rhombohedral Dy2GeCl2 (R-3m)
functional: hybrid DFT (HSE06)
mobility of electrons along the channel: 174 cm²/(V s)
rate at which polar phonons scatter the channel's electrons: 47.7 per ps